Simulation summary

PBEsol gives Ni2As [P4/nmm] a bulk resistivity × MFP, c direction of 8.801 10⁻¹⁶ Ω m².

PBEsol gives AlNi2Ti [P63/mmc] a bulk resistivity at room temperature of 24.1 micro-ohm cm.